First-principles data

Within r²SCAN+D3(BJ), monoclinic C$_{6}$Br$_{6}$ (P2$_{1}$/c) is found to have an average volume per atom of 21 Å³ per atom.

Within TASK, monoclinic PdFeSe$_{4}$ (P2$_{1}$/c) is found to have a calculated E$_{gap}$ of 0.0 eV.

orthorhombic ordered ZnS$_{0.25}$Se$_{0.75}$ (Pmm2) was studied in TASK, where its calculated minimum vertical band gap equals 3.019 eV.

rhombohedral silver cyanide (R3m) (under biaxial strain of -1% in the (11$\bar{2}$0) plane) was studied in r²SCAN+D3(BJ) (remark: doubtful: it relaxed to a cell whose proportions differ from the given one's by over 8%), where its electron effective mass equals 0.56 m₀.

Within HISS, 2H-molybdenum ditelluride (+1.5% (11$\bar{2}$0) biaxial strain, out-of-plane dimension fixed) (remark: doubtful) is found to have a direction-averaged hole mass m$_{h}$ (harmonic mean) of 1.103 m₀.

Within r²SCAN+D4, trigonal Al$_{2}$GaSb$_{3}$ (P3m1) (P3m1-ordered, unlike-pair fraction 17%) is found to have an average volume per atom of 29 Å³ per atom.

Within hybrid DFT (HSE06), rhombohedral Pb$_{3}$Sn$_{2}$Se$_{3}$Te$_{2}$ (R$\bar{3}$m) (remark: doubtful: it includes the strain energy of another functional's geometry) is found to have an E$_{form}$ of -0.5 eV atom⁻¹.

Within PET-MAD-S 1.6 (machine-learned potential), hexagonal GaInTe$_{3}$ (P6$_{1}$) is found to have an average volume per atom of 34 Å³ per atom.